Simulation summary

Within PET-OMat-S (machine-learned potential), HfPtNiZn (space group F-43m) (+2% biaxial strain in the (111) plane) is found to have a strain energy of 8.018 meV atom⁻¹ and a mean biaxial stress (tension positive) of 4.379 GPa.
Within HISS, Ag2CoSnS4 (space group I-42m) (-1.6% biaxial strain in the (100) plane) is found to have a cell volume per atom of 22.7 Å³ per atom.
orthorhombic CN3Zr4 (space group Amm2) was studied in r2SCAN+SOC, where its formation enthalpy equals -1.25 eV/atom.
tetragonal GaHf5N4 (space group I4/m) (at a pressure of 6 GPa) was studied in HSE06, where its theoretical band gap E_g equals 0.00 eV.